Simulation summary

MnSnCl6 in R3, two-dimensional structure, 2 layers thick; DFT-PBE; net spin moment 0.62 μB/atom
(001) FeMoSi2 surface in P21, 9.4 Å thick film; DFT-PBE; net spin moment 0.40 μB/atom
(001) C2/c ferrous metasilicate clinopyroxene surface, 9.9 Å thick film; r2SCAN+rVV10; net spin moment 0.80 μB/atom
Fe3Ge2 in P-6m2; DFT-PBEsol; net spin moment 1.06 μB/atom [lab value: Fe1.5Ge (alloy, Ni2In type, P63/mmc): saturation moment per atom = 0.84 μB]